monoclinic Bi₆S₂Se₄Te₃ (space group Cm)
functional: optB88-vdW
remark: doubtful: it includes the strain energy of another functional's geometry
energy relative to the composition-weighted average of Bi₂Se₂Te and Bi₂S₂Te in their R3m forms: 4.228 meV atom⁻¹